r2SCAN predicts that the (100) surface of YRh2Sn (space group I4/mmm) (6.7 Å film) has a work function of 3.7 eV. MACE-MPA-0 (machine-learned potential) predicts that the Hᵢ× defect in monoclinic TaNb₂P₃ (space group Cm, No. 8) (48-atom cell, chemical potentials of the pure elements) has a formation energy of 0.0 eV. PBEsol gives monoclinic HfTiV₂O₈ (space group Pm, No. 6) a volume of 17 Å³/atom. RS-DDH gives Au substituting for Cd in CdInPS (space group R3m) (1 in 7) (remark: doubtful: the k-mesh, or the interpolation on it, may be too coarse) a calculated widest gap near the Fermi level of 0.851 eV. PET-MAD-S 1.6 (machine-learned potential) gives a neutral H interstitial in Sc6Sn2O (space group P-3m1) (27-atom cell, from the pure elements) a formation energy of -0.5 eV. LDA gives the Ge_S defect (site 3 of 3) in enargite-type Cu₃SbS₄ (substituted fraction x = 1/16) a density of states within about 0.4 eV of the Fermi level of 0.378 states/eV per atom. PBEsol gives the (001) surface of MoCo2 (space group Cmcm) (8.2 Å film) a surface energy of 3.0 J/m2. PET-OMAD-S (machine-learned potential) predicts that the Va_Ba× defect in tetragonal Ba₂Au₄AgSi₃ (space group P4̄m2, No. 115) (30-atom cell, chemical potentials of the pure elements) has a formation energy of 3.3 eV.